According to r²SCAN+rVV10, BaAg₂GeSe₄ in I222 has a hole effective mass in the heaviest direction of 0.61 m_e, an energy separation to the next band at the valence band maximum of 1.74 eV, a minimum energy separation to the next conduction band for states near the CBM of 1.68 eV, a minimum energy spacing between the highest and second-highest valence bands near the band edge of 1.65 eV and a max(me*, mh*) over all directions of 0.61 m_e.
According to DFT-r2SCAN, lithium zirconium nitride (Li₂ZrN₂) in P3̄m1 has a hole effective mass in the heaviest direction of 3.07 m_e, an energy separation to the next band at the valence band maximum of 0.00 eV, a minimum energy separation to the next conduction band for states near the CBM of 2.60 eV and a minimum energy spacing between the highest and second-highest valence bands near the band edge of 0.00 eV.
According to DFT-r2SCAN, Pb₂HgBr₆ in P1̄ has a hole effective mass in the heaviest direction of 4.81 m_e, an energy separation to the next band at the valence band maximum of 0.41 eV, a minimum energy separation to the next conduction band for states near the CBM of 0.72 eV, a minimum energy spacing between the highest and second-highest valence bands near the band edge of 0.21 eV, a mean m* of the heavier charge carrier (r²SCAN) of 1.35 m_e and a heavier-to-lighter carrier mean effective mass ratio (r2SCAN) of 1.24.
According to r²SCAN+rVV10, thallium antimony sulfide (TlSbS₂) in C2/c has a hole effective mass in the heaviest direction of 1.17 m_e, an energy separation to the next band at the valence band maximum of 0.20 eV, a minimum energy separation to the next conduction band for states near the CBM of 0.36 eV, a minimum energy spacing between the highest and second-highest valence bands near the band edge of 0.00 eV and a mean effective mass m* of the heavier charge carrier of 0.58 m_e.
According to DFT-r2SCAN, cesium tin iodide (CsSnI₃) in Cmmm has a hole effective mass in the heaviest direction of 0.534 m_e and an energy separation to the next band at the valence band maximum of 0.67 eV.
According to DFT-r2SCAN, BaSr₂SiO in Imma has a hole effective mass in the heaviest direction of 0.84 m_e, an energy separation to the next band at the valence band maximum of 0.20 eV, a minimum energy separation to the next conduction band for states near the CBM of 0.00 eV, a minimum energy spacing between the highest and second-highest valence bands near the band edge of 0.12 eV and a mean effective mass m* of the heavier charge carrier of 0.57 m_e.
At the r²SCAN+rVV10 level, Cu₂ZrBr₆ in R3̄ shows a hole effective mass in the heaviest direction of 21.73 m_e, an energy separation to the next band at the valence band maximum of 0.00 eV, a minimum energy separation to the next conduction band for states near the CBM of 0.14 eV, a minimum energy spacing between the highest and second-highest valence bands near the band edge of 0.00 eV, a splitting between the spin-up and spin-down conduction band minima of 0.00 eV and an energy separation between the VBM and the opposite-spin valence band edge of 0.00 eV.
According to r²SCAN+rVV10, LiAgBr2 in I-42d has a hole effective mass in the heaviest direction of 3.14 m_e, an energy separation to the next band at the valence band maximum of 0.12 eV, a minimum energy separation to the next conduction band for states near the CBM of 2.04 eV, a minimum energy spacing between the highest and second-highest valence bands near the band edge of 0.06 eV, a splitting between the spin-up and spin-down conduction band minima of 0.00 eV and an energy separation between the VBM and the opposite-spin valence band edge of 0.00 eV.
According to DFT-r2SCAN, SrCd₂Sb₂ in P3̄m1 has a hole effective mass in the heaviest direction of 0.50 m_e, an energy separation to the next band at the valence band maximum of 0.00 eV, a minimum energy separation to the next conduction band for states near the CBM of 0.67 eV, a minimum energy spacing between the highest and second-highest valence bands near the band edge of 0.00 eV, a splitting between the spin-up and spin-down conduction band minima of 0.00 eV and an energy separation between the VBM and the opposite-spin valence band edge of 0.00 eV.
According to DFT-r2SCAN, Zn₂GaSbO₆ in R3 has a hole effective mass in the heaviest direction of 5.44 m_e, an energy separation to the next band at the valence band maximum of 0.01 eV, a minimum energy separation to the next conduction band for states near the CBM of 4.31 eV, a minimum energy spacing between the highest and second-highest valence bands near the band edge of 0.00 eV, a splitting between the spin-up and spin-down conduction band minima of 0.00 eV and an energy separation between the VBM and the opposite-spin valence band edge of 0.00 eV.
At the r²SCAN+D4 level, GaTeI in Pnnm (remark: or more) shows a hole effective mass in the heaviest direction of 50 m_e.
According to r²SCAN+rVV10, TlYSe2 in R-3m has a hole effective mass in the heaviest direction of 0.44 m_e, an energy separation to the next band at the valence band maximum of 1.12 eV, a minimum energy separation to the next conduction band for states near the CBM of 0.00 eV, a minimum energy spacing between the highest and second-highest valence bands near the band edge of 1.03 eV and a mean effective mass m* of the heavier charge carrier of 0.79 m_e.
According to DFT-r2SCAN, zinc blende ZnSe has a hole effective mass in the heaviest direction of 0.669 m_e and an energy separation to the next band at the valence band maximum of 0.00 eV. Experimentally, ZnSe (F-43m) has a hole mass of 0.6 m_e (zincblende).
At the r²SCAN+rVV10 level, LiBa2AgAs2 in P-6m2 shows a hole effective mass in the heaviest direction of 1.15 m_e, an energy separation to the next band at the valence band maximum of 0.00 eV, a minimum energy separation to the next conduction band for states near the CBM of 0.14 eV, a minimum energy spacing between the highest and second-highest valence bands near the band edge of 0.00 eV, a mean effective mass m* of the heavier charge carrier of 0.42 m_e and an e–h directional contrast of 1.5.
According to DFT-r2SCAN, ReAlSi in Imm2 has a hole effective mass in the heaviest direction of 14.37 m_e, a hole DOS mass of 0.73 m_e, an energy separation to the next band at the valence band maximum of 0.94 eV, a minimum energy spacing between the highest and second-highest valence bands near the band edge of 0.66 eV, an e–h directional contrast of 15.9 and a mean effective mass m* of the heavier charge carrier of 0.56 m_e.
At the DFT-r2SCAN level, thallium tellurite (Tl₂TeO₃) in P3 shows a hole effective mass in the heaviest direction of 1.37 m_e, a hole DOS mass of 0.68 m_e, an energy separation to the next band at the valence band maximum of 1.31 eV and a minimum energy spacing between the highest and second-highest valence bands near the band edge of 1.18 eV.
At the r²SCAN+rVV10 level, Ca₂SBr₂ in P3̄m1 shows a hole effective mass in the heaviest direction of 2.07 m_e, an energy separation to the next band at the valence band maximum of 0.11 eV, a minimum energy separation to the next conduction band for states near the CBM of 1.80 eV, a minimum energy spacing between the highest and second-highest valence bands near the band edge of 0.04 eV, a mean effective mass m* of the heavier charge carrier of 1.22 m_e and an electron–hole mass asymmetry (larger mean mass divided by smaller) of 1.82.
At the DFT-r2SCAN level, KMnSb in P4/nmm (remark: or more) shows a hole effective mass in the heaviest direction of 50 m_e.
At the r²SCAN+rVV10 level, ordered In₀.₅Ga₀.₅S in P6₃mc shows a hole effective mass in the heaviest direction of 2.52 m_e, an energy separation to the next band at the valence band maximum of 1.03 eV, a minimum energy separation to the next conduction band for states near the CBM of 0.52 eV, a minimum energy spacing between the highest and second-highest valence bands near the band edge of 0.87 eV and an electron DOS effective mass m*_DOS (limited) of 0.20 m_e.
According to r²SCAN+rVV10, KSnAs in P6₃mc has a hole effective mass in the heaviest direction of 1.76 m_e, an energy separation to the next band at the valence band maximum of 0.83 eV, a minimum energy separation to the next conduction band for states near the CBM of 0.56 eV, a minimum energy spacing between the highest and second-highest valence bands near the band edge of 0.68 eV, a splitting between the spin-up and spin-down conduction band minima of 0.00 eV and an energy separation between the VBM and the opposite-spin valence band edge of 0.00 eV.
At the r²SCAN+rVV10 level, Ga4P4Se3S13 in P1 shows a hole effective mass in the heaviest direction of 1.70 m_e, an energy separation to the next band at the valence band maximum of 0.54 eV, a minimum energy separation to the next conduction band for states near the CBM of 0.03 eV, a minimum energy spacing between the highest and second-highest valence bands near the band edge of 0.37 eV, a splitting between the spin-up and spin-down conduction band minima of 0.00 eV and an energy separation between the VBM and the opposite-spin valence band edge of 0.00 eV.
According to a calculation of effective masses (r²SCAN on HSE06's structure, without spin-orbit coupling), TlCuZrS3 in Cmcm (remark: or more) has a hole effective mass in the heaviest direction of 50 m_e.
At the r²SCAN+rVV10 level, ordered ZnGe₀.₅Si₀.₅As₂ in P222₁ shows a hole effective mass in the heaviest direction of 0.38 m_e, an energy separation to the next band at the valence band maximum of 0.10 eV, a minimum energy separation to the next conduction band for states near the CBM of 0.00 eV and a minimum energy spacing between the highest and second-highest valence bands near the band edge of 0.03 eV.
According to a calculation of effective masses (r²SCAN on HSE06's structure, without spin-orbit coupling), In₂AsSeBr in P3m1 (remark: or more) has a hole effective mass in the heaviest direction of 50 m_e.